DFT results

Q: What does r2SCAN+rVV10 give for BMe3 adsorbed on bare cubic TaN(100), distorted (molecular adsorption, coverage 0.65 nm⁻²) (remark: the thin slab distorts; the surface is metastable, as it has a lower form)?
A: The closest bonding distance of adsorbate C to surface Ta is 2.67 angstrom, the closest bonding distance of adsorbate H to surface Ta is 2.25 angstrom, the closest bonding distance of adsorbate B to surface N is 1.61 angstrom, the largest change in B–C bond distance upon adsorption is 0.095 angstrom and the largest change in C–H bond distance upon adsorption is 0.024 angstrom.

Task: estimate the r2SCAN+rVV10 result for Zr(NMe2)4 adsorbed on bare Ta(110) (molecular adsorption, coverage 0.81 nm⁻²).
Answer: closest bonding distance of adsorbate C to surface Ta 2.78 angstrom, closest bonding distance of adsorbate N to surface Ta 2.26 angstrom, largest change in Zr–N bond distance upon adsorption 0.165 angstrom, largest change in C–N bond distance upon adsorption 0.032 angstrom and largest change in C–H bond distance upon adsorption 0.020 angstrom